r2SCAN with HSE06 band edges gives Cl on the O site (Cl_O) in monoclinic BaPd(SO4)2 (C2/m) (4i site at (0.36, 0, 0.03)) a (1+/0) charge transition level above the VBM of 2.01 eV, a (1+/0) charge transition level below the CBM of 1.31 eV, a (0/1−) charge transition level above the VBM of 2.07 eV and a (0/1−) charge transition level below the CBM of 1.26 eV.

r2SCAN predicts that a (100)-oriented surface of cubic Y3Ni6Ga2 (Im-3m) (terminated by 4 Ni over Y) has an electron work function of 3.63 eV.

r2SCAN+U gives a (100)-oriented surface of cubic ScCrF6 (Fm-3m) (terminated by F over ScCrF4) a local magnetic moment of the topmost Cr atoms of 2.26 Bohr magnetons.

HSE06 gives a pair made of a vacant Hf site and Nb on the Hf site (Va_Hf–Nb_Hf) in monoclinic hafnium oxide (P2_1/c) (remark: Nb_Hf–v_Hf(-4) may not be converged; Nb_Hf–v_Hf can rearrange into a lower defect; shallow levels aren't counted) a min. stable charge state of -4 e.

r2SCAN+rVV10 gives a (40-1)-oriented surface of monoclinic SnSe5 (C2/m) (terminated by Se over Se, Sn and Se, from the bulk band edges) an ionization energy of 6.15 eV.

DD-RSH-CAM gives a vacant O site (Va_O) in monoclinic CaZn3O4 (Cm) (on the 2a site, fractional coordinates 0.31, 0, 0.29) (remark: further charges may be stable) a (2+/0) charge transition level above the VBM of 3.76 eV and a (2+/0) charge transition level below the CBM of 0.76 eV.

r2SCAN with HSE06 band edges gives F on O's site in RbSn2(PO4)3 (R-3) (site 18f at 0.03 0.83 0.1) an unpaired-electron count n_unp at a net charge of +1 of 0.00, an unpaired-electron count n_unp at a net charge of 0 of 1 and an unpaired-electron count n_unp at a net charge of -1 of 0.00.

HSE06 gives a (20-1)-oriented surface of monoclinic Sc2Si9B36C (Cm) (terminated by 2 Sc over Si, from the bulk band edges) an ionization energy of 5.25 eV.

r2SCAN+rVV10 gives monoclinic copper(II) hypophosphite (Cu(H2PO2)2) (P2_1/c) a monolayer thickness between outermost atomic centers of 6.07 angstrom, a layer strain upon isolation from the bulk of 0.0 %, a layer-to-layer distance in the crystal of 6.98 angstrom and a shortest interlayer contact distance d_min of 2.51 angstrom.

r2SCAN+rVV10 predicts that a random alloy of Mn0.267Ga0.733Sb (F-43m) has an average magnitude of the local Mn spin moment (atomic spheres) of 4.06 Bohr magnetons and an average magnitude of the local Sb spin moment (atomic spheres) of 0.07 Bohr magnetons.

r2SCAN gives a (110)-oriented surface of monoclinic CoCr2Se4 (C2/m) (terminated by Se over Cr) a surface formation energy of 0.78 J/m^2.

r2SCAN with HSE06 band edges predicts that Nb on the W site (Nb_W) in triclinic Li4WO5 (P-1) has a (0/1−) charge transition level above the VBM of 1.45 eV and a (0/1−) charge transition level below the CBM of 3.61 eV.

r2SCAN+rVV10 predicts that a (110)-oriented surface of cubic YbPo (Fm-3m) (terminated by a half layer of YbPo over YbPo) has an electron work function of 2.99 eV.

r2SCAN+rVV10 gives monoclinic MnNbTe4 (P2/m) an exfoliation energy normalised by in-plane area of 22.6 meV/Å², an E_exf of 98 meV atom⁻¹, an exfoliation energy relative to a lower-energy bulk stacking of 23.0 meV/Å², a Fermi-level DOS of the isolated layer of 0.35 per eV per atom and a Φ_monolayer of 4.94 eV.

r2SCAN+rVV10 gives AgAuO2 (C2/m) a volume per atom of 14.3 Å3/atom.

DD-RSH-CAM gives a vacant Rb site (Va_Rb) in monoclinic Rb2TbScTe4 (P2/m) (on the 1a site, fractional coordinates 0, 0, 0) (remark: further charges may be stable; 4f levels left out) a (0/1−) charge transition level above the VBM of 0.10 eV and a (0/1−) charge transition level below the CBM of 2.00 eV.

HSE06 gives the (10-11) surface of CaIr2P2 (P3221) (ending in Ir over P, from the bulk band edges) an ionization energy of 4.67 eV.

r2SCAN predicts that S on O's site next to a vacancy of O in alpha-quartz SiO2 (P3221) (remark: S_O–v_O(+2) has rearranged away from the named sites; S_O–v_O(+2) may not be converged) has a complex binding energy ((S_O–Va_O)^{2+} from S_O^{0} + Va_O^{2+}, isolated defects minus complex) of 0.81 eV.

r2SCAN+rVV10 gives BaSr2Cu (Cmcm) a layer-to-layer distance in the crystal of 7.22 angstrom and a shortest interlayer contact distance d_min of 4.48 angstrom.

r2SCAN with HSE06 band edges gives a Tb dopant on a Ge site in monoclinic GeO6Se2 (P2_1/c) a number of unpaired electrons outside 4f shells in charge state +2 of 1, a number of unpaired electrons outside 4f shells in charge state +1 of 0.00, a number of unpaired electrons outside 4f shells in charge state 0 of 1 and a number of unpaired electrons outside 4f shells in charge state -1 of 0.00.

r2SCAN+rVV10 with HSE06 band edges predicts that Ni on the As site (Ni_As) in orthorhombic InAsS3 (Cmc2_1) has an unpaired-electron count n_unp at a net charge of +1 of 0.00, an unpaired-electron count n_unp at a net charge of 0 of 1, an unpaired-electron count n_unp at a net charge of -1 of 2 and an unpaired-electron count n_unp at a net charge of -3 of 2.

r2SCAN gives a (001)-oriented surface of orthorhombic BaCu(PO4)F (P2_12_12_1) (terminated by BaO over O) an occupied surface-state level above the bulk VBM of 0.15 eV, an E_CBM − E_SS (lowest unoccupied surface state) of 0.42 eV and a directionally averaged tensile surface stress of 1.0 N/m.

HSE06 gives a pair made of interstitial H and a vacant Si site (H_i–Va_Si) in tetragonal zirconium silicate (ZrSiO4) (I4_1/amd) (remark: shallow levels aren't counted) a min. stable charge state of -3 e.

r2SCAN+rVV10 with HSE06 band edges gives Si on Ga's site in Cu2InGaTe2Se2 (C2) a (1+/0) charge transition level above the VBM of 0.97 eV and a (1+/0) charge transition level below the CBM of 0.01 eV.

r2SCAN gives a (100)-oriented surface of tetragonal pentaniobium trisilicide (Nb5Si3) (I4/mcm) (terminated by Nb over Si) a Δz of surface Nb (positive away from the slab center) of -0.16 angstrom.

r2SCAN+rVV10 gives a (010)-oriented surface of orthorhombic thallium lead iodide (TlPbI3) (Cmcm) (terminated by a half layer of Tl over 2 I, from the bulk band edges) an ionization energy of 5.53 eV.

r2SCAN+rVV10 with HSE06 band edges gives O on N's site in C4H6N8S2 (P21/c) (site 4e at 0.07 0.72 0.49, in equilibrium with the phases into which the crystal would decompose) a formation energy with the Fermi level at midgap of 0.23 eV.

HSE06 predicts that interstitial Se in InAsSe3 (Cmc21) has a (2+/0) charge transition level above the VBM of 0.42 eV and a (2+/0) charge transition level below the CBM of 0.80 eV.

r2SCAN predicts that the (102) surface of LiPrO2 (P21/c) (ending in PrO over O, from the bulk band edges) (remark: 4f levels left out) has an ionization energy of 4.43 eV.

HSE06 gives P on Si's site next to interstitial N in 4H-SiC (P63mc) (remark: N_i can rearrange into a lower defect) a complex binding energy (Fermi level at the valence band maximum, isolated defects minus complex) of -0.37 eV, a complex binding energy (Fermi level in the middle of the gap, isolated defects minus complex) of 0.55 eV, a complex binding energy (Fermi level at the conduction band minimum, isolated defects minus complex) of 1.03 eV and a complex binding energy (neutral defects, isolated defects minus complex) of 2.12 eV.

r2SCAN with HSE06 band edges predicts that Sr on Ag's site in AgAl3As2Se2 (P-4m2) (in the growth that favours it most) has a defect formation energy of the +1 charge state for E_F at the valence band edge of 0.79 eV, a defect formation energy of the 0 charge state for E_F at the valence band edge of 2.82 eV and a defect formation energy of the -1 charge state for E_F at the valence band edge of 5.55 eV.

r2SCAN with HSE06 band edges gives a vacant Ag site (Va_Ag) in monoclinic silver fluorosulfate (AgSO3F) (P2_1) (on the 2a site, fractional coordinates 0.21, 0, 0.19) (remark: further charges may be stable; Its formation energy is below zero at every Fermi level, so either the crystal takes up this defect in bulk, or a competing phase that would limit it isn't listed) a (0/1−) charge transition level above the VBM of 1.74 eV and a (0/1−) charge transition level below the CBM of 2.66 eV.